Calculated properties

* InGaZnO₄ (amorphous), O atom (of a hydroxyl; neighbours Zn at 2.03 Å (which has 4 O), Zn at 2.07 Å (5 O), In at 2.35 Å (6 O); H at 0.970 Å; 0.97 Å from the defect) at interstitial H (charge +1; as a hydroxyl; nearest metals In at 2.5 Å, Zn at 2.5 Å, Zn at 2.5 Å, Ga at 2.8 Å and Zn at 3.1 Å): LAK with a full core hole on r2SCAN geometries (remark: such values missed their lab check; a learned potential made the glass) oxygen K-edge absorption threshold shift ΔE relative to the same atom in the absence of the defect 2.06 eV, shift in the center of gravity of the O K-edge absorption relative to the same atom without the defect 0.80 eV